DFT results

According to PBEsol, Pb3ZnSSe3 (space group Cm) has an isotropic shear modulus μ (Hill approximation) of 14.24 GPa, a polycrystalline Young's modulus (Hill) of 37.07 GPa, a polycrystalline Poisson's ratio ν (Hill average) of 0.302, a polycrystalline longitudinal elastic wave velocity vl of 2.611 km/s and a polycrystalline transverse sound velocity of 1.391 km/s.

According to PET-OMat-S (machine-learned potential), ZnNi2Pd (space group P4/mmm) has an isotropic shear modulus μ (Hill approximation) of 48.85 GPa, a polycrystalline Young's modulus (Hill) of 133.1 GPa, a stiffness matrix element C11 of 191.3 GPa, a stiffness matrix element C12 of 165.0 GPa, a stiffness matrix element C13 of 136.8 GPa and a stiffness matrix element C33 of 198.0 GPa.

At the EAM (force field) level, Ni5Pt2Fe3 (space group P3m1) shows an isotropic shear modulus μ (Hill approximation) of 48.44 GPa, a polycrystalline Young's modulus (Hill) of 131.9 GPa, a stiffness matrix element C11 of 235.7 GPa, a stiffness matrix element C12 of 159.2 GPa, a stiffness matrix element C13 of 94.88 GPa and a stiffness matrix element C33 of 256.6 GPa.

According to MACE-MPA-0 (machine-learned potential), In2Ru (space group Fddd) has an isotropic shear modulus μ (Hill approximation) of 37.04 GPa, a polycrystalline Young's modulus (Hill) of 100.1 GPa, a polycrystalline Poisson's ratio ν (Hill average) of 0.351, a polycrystalline longitudinal elastic wave velocity vl of 4.056 km/s, a polycrystalline transverse sound velocity of 1.942 km/s and an elastic Debye temperature θD of 245.2 K.

According to PBEsol, HfBi2BaO6 (space group R3) (remark: doubtful: the cell is unstable against strain in DFT) has an isotropic shear modulus μ (Hill approximation) of 12.53 GPa, a polycrystalline Young's modulus (Hill) of 36.09 GPa, a stiffness matrix element C11 of 150.9 GPa, a stiffness matrix element C12 of 137.6 GPa, a stiffness matrix element C13 of 70.84 GPa and a stiffness matrix element C33 of 102.5 GPa.

According to PBEsol, CdMg4Se3Te2 (space group Cm) has an isotropic shear modulus μ (Hill approximation) of 13.70 GPa, a polycrystalline Young's modulus (Hill) of 37.17 GPa, a polycrystalline Poisson's ratio ν (Hill average) of 0.356, a polycrystalline longitudinal elastic wave velocity vl of 3.912 km/s and a polycrystalline transverse sound velocity of 1.848 km/s.

According to EAM (force field), Pd12Ta (space group Im-3) has an isotropic shear modulus μ (Hill approximation) of 39.99 GPa, a polycrystalline Young's modulus (Hill) of 111.6 GPa, a stiffness matrix element C11 of 263.6 GPa, a stiffness matrix element C12 of 133.6 GPa, a stiffness matrix element C44 of 28.57 GPa and a polycrystalline Poisson's ratio ν (Hill average) of 0.395.

According to PET-OMat-S (machine-learned potential), TaPt6Pb (space group Cmmm) (Cmmm order) has an isotropic shear modulus μ (Hill approximation) of 55.50 GPa, a polycrystalline Young's modulus (Hill) of 152.1 GPa, a highest Gamma-point phonon wavenumber of the calculated cell of 162.6 1/cm, a ΔE vs. P4/mmm order of 55.19 meV atom⁻¹, a polycrystalline Poisson's ratio ν (Hill average) of 0.370 and a polycrystalline longitudinal elastic wave velocity vl of 3.737 km/s.

At the LDA level, LiVPtCd (space group F-43m) shows an isotropic shear modulus μ (Hill approximation) of 52.04 GPa, a polycrystalline Young's modulus (Hill) of 140.4 GPa, a stiffness matrix element C11 of 190.6 GPa, a stiffness matrix element C12 of 137.2 GPa and a stiffness matrix element C44 of 81.10 GPa.

At the SevenNet-l3i5 (machine-learned potential) level, niobium hemicarbide (Nb2C) (space group P-3m1) shows an isotropic shear modulus μ (Hill approximation) of 77.13 GPa, a polycrystalline Young's modulus (Hill) of 205.6 GPa, a stiffness matrix element C11 of 309.5 GPa, a stiffness matrix element C12 of 116.0 GPa, a stiffness matrix element C13 of 154.0 GPa and a stiffness matrix element C33 of 401.2 GPa.

At the MACE-MPA-0 (machine-learned potential) level, Ni8In4Co (space group C2/m) shows an isotropic shear modulus μ (Hill approximation) of 44.10 GPa, a polycrystalline Young's modulus (Hill) of 119.4 GPa, a polycrystalline Poisson's ratio ν (Hill average) of 0.354, a polycrystalline longitudinal elastic wave velocity vl of 4.603 km/s, a polycrystalline transverse sound velocity of 2.190 km/s and an elastic Debye temperature θD of 306.4 K.

According to MACE-MPA-0 (machine-learned potential), CdCsSb (space group P63mc) has an isotropic shear modulus μ (Hill approximation) of 6.83 GPa, a polycrystalline Young's modulus (Hill) of 18.16 GPa, a stiffness matrix element C11 of 41.71 GPa, a stiffness matrix element C12 of 17.31 GPa, a stiffness matrix element C13 of 3.21 GPa and a stiffness matrix element C33 of 33.41 GPa.

At the PET-OMat-S (machine-learned potential) level, CoPtNi2Si4 (space group I4mm) shows an isotropic shear modulus μ (Hill approximation) of 51.45 GPa, a polycrystalline Young's modulus (Hill) of 138.9 GPa, a stiffness matrix element C11 of 254.2 GPa, a stiffness matrix element C12 of 137.1 GPa, a stiffness matrix element C13 of 103.3 GPa and a stiffness matrix element C33 of 207.6 GPa.

According to PET-OMat-S (machine-learned potential), Co2SrB2 (space group Fddd) has an isotropic shear modulus μ (Hill approximation) of 62.45 GPa, a polycrystalline Young's modulus (Hill) of 162.3 GPa, a polycrystalline Poisson's ratio ν (Hill average) of 0.300, a polycrystalline longitudinal elastic wave velocity vl of 6.147 km/s, a polycrystalline transverse sound velocity of 3.288 km/s and an elastic Debye temperature θD of 464.3 K.

According to PET-OMat-S (machine-learned potential), Hg3NiTi8 (space group P4/mmm) has an isotropic shear modulus μ (Hill approximation) of 39.26 GPa, a polycrystalline Young's modulus (Hill) of 104.9 GPa, a stiffness matrix element C11 of 178.5 GPa, a stiffness matrix element C12 of 44.52 GPa, a stiffness matrix element C13 of 99.26 GPa and a stiffness matrix element C33 of 118.3 GPa.

According to PET-MAD-S 1.6 (machine-learned potential), BiCuAu2 (space group P4/mmm) has an isotropic shear modulus μ (Hill approximation) of 19.20 GPa, a polycrystalline Young's modulus (Hill) of 54.41 GPa, a stiffness matrix element C11 of 127.2 GPa, a stiffness matrix element C12 of 105.6 GPa, a stiffness matrix element C13 of 94.97 GPa and a stiffness matrix element C33 of 134.4 GPa.

At the SevenNet-l3i5 (machine-learned potential) level, SnZn3Si2O8 (space group C2/m) shows an isotropic shear modulus μ (Hill approximation) of 19.45 GPa, a polycrystalline Young's modulus (Hill) of 53.18 GPa, a polycrystalline Poisson's ratio ν (Hill average) of 0.367, a polycrystalline longitudinal elastic wave velocity vl of 4.577 km/s, a polycrystalline transverse sound velocity of 2.096 km/s and an elastic Debye temperature θD of 296.3 K.

According to PET-OMat-S (machine-learned potential), Cu4Ag3Pt (space group Pmm2) has an isotropic shear modulus μ (Hill approximation) of 37.28 GPa, a polycrystalline Young's modulus (Hill) of 101.9 GPa, a polycrystalline Poisson's ratio ν (Hill average) of 0.366, a polycrystalline longitudinal elastic wave velocity vl of 4.002 km/s, a polycrystalline transverse sound velocity of 1.839 km/s and an elastic Debye temperature θD of 252.7 K.

At the MACE-MPA-0 (machine-learned potential) level, La3Te2S2 (space group C2/m) shows an isotropic shear modulus μ (Hill approximation) of 19.40 GPa, a polycrystalline Young's modulus (Hill) of 49.57 GPa, a polycrystalline Poisson's ratio ν (Hill average) of 0.277, a polycrystalline longitudinal elastic wave velocity vl of 3.467 km/s, a polycrystalline transverse sound velocity of 1.925 km/s and an elastic Debye temperature θD of 198.3 K.

At the r2SCAN level, MnSe (space group P63/mmc) (remark: not the ground state; doubtful: it relaxed to a cell whose proportions differ from the given one's by over 8%) shows an isotropic shear modulus μ (Hill approximation) of 29.61 GPa, a polycrystalline Young's modulus (Hill) of 78.31 GPa, a stiffness matrix element C11 of 115.6 GPa, a stiffness matrix element C12 of 55.86 GPa, a stiffness matrix element C13 of 45.15 GPa and a stiffness matrix element C33 of 137.7 GPa.

According to PET-MAD-S 1.6 (machine-learned potential), AuLi8 (space group I4/mmm) has an isotropic shear modulus μ (Hill approximation) of 12.33 GPa, a polycrystalline Young's modulus (Hill) of 31.01 GPa, a stiffness matrix element C11 of 40.83 GPa, a stiffness matrix element C12 of 4.92 GPa, a stiffness matrix element C13 of 16.36 GPa and a stiffness matrix element C33 of 36.13 GPa.

According to PET-OMat-S (machine-learned potential), CoRhAl (space group P3m1) has an isotropic shear modulus μ (Hill approximation) of 83.70 GPa, a polycrystalline Young's modulus (Hill) of 214.2 GPa, a stiffness matrix element C11 of 270.4 GPa, a stiffness matrix element C12 of 115.0 GPa, a stiffness matrix element C13 of 89.33 GPa and a stiffness matrix element C33 of 332.9 GPa.

According to MACE-MPA-0 (machine-learned potential), NiPd5 (space group C2/m) has an isotropic shear modulus μ (Hill approximation) of 51.61 GPa, a polycrystalline Young's modulus (Hill) of 139.2 GPa, a polycrystalline Poisson's ratio ν (Hill average) of 0.348, a polycrystalline longitudinal elastic wave velocity vl of 4.476 km/s, a polycrystalline transverse sound velocity of 2.160 km/s and an elastic Debye temperature θD of 294.5 K.

According to EAM (force field), Ta3AgAu (space group Fmm2) (Fmm2 order) (remark: doubtful: it relaxed to a cell whose proportions differ from the given one's by over 8%) has an isotropic shear modulus μ (Hill approximation) of 45.17 GPa, a polycrystalline Young's modulus (Hill) of 123.0 GPa, a highest Gamma-point phonon wavenumber of the calculated cell of 155.9 1/cm, a ΔE vs. I4mm order of -2.282 meV atom⁻¹, a polycrystalline Poisson's ratio ν (Hill average) of 0.362 and a polycrystalline longitudinal elastic wave velocity vl of 3.676 km/s.